Calculated properties

transition-state theory on rev-vdW-DF2//r2SCAN+rVV10 run on CH₃/Si(111) at 1 ML coverage (one CH₃ on every topmost Si), etch step (*Si)3Si(CH3) + HF(g) → (*Si)3SiF + CH4(g) (HF replacing CH3), simulation cell of 1.15 nm² (remark: r2SCAN+rVV10 missed its lab check on barriers) finished: common logarithm of the rate in s⁻¹ per empty site for crossing the barrier from the gas at 1 Torr and 25 °C = -25.3, common logarithm of the rate in s⁻¹ per empty site for crossing the barrier from the gas at 1 Torr and 250 °C = -13.1, common logarithm of the rate in s⁻¹ per empty site for crossing the barrier from the gas at 1 Torr and 600 °C = -6.6, log10 of the rate constant in s⁻¹ for reaction from the adsorbed state at 25 °C = -18.2
transition-state theory on RPBE//r2SCAN+rVV10 run on α-cristobalite SiO2(101) with 4.9 single silanols per nm², reaction O-BCl2* + H2O → O-BCl(OH)* + HCl (co-reactant's ligand exchange; following O-H* + BCl3 → O-BCl2* + HCl; the grafted B is bonded to one O of the surface), 1.63 nm² cell (remark: r2SCAN+rVV10 missed its lab check on barriers) finished: lg(r/s⁻¹) per free surface site, gas → TS, 1 Torr, 100 °C = 0.2, lg(r/s⁻¹) per free surface site, gas → TS, 1 Torr, 200 °C = 0.2, lg(r/s⁻¹) per free surface site, gas → TS, 1 Torr, 300 °C = 0.2, lg(r/s⁻¹) per free surface site, gas → TS, 1 Torr, 400 °C = 0.3, log10 of the rate constant in s⁻¹ from the adsorbed state at 100 °C = 7.7, log10 of the rate constant in s⁻¹ from the adsorbed state at 200 °C = 8.6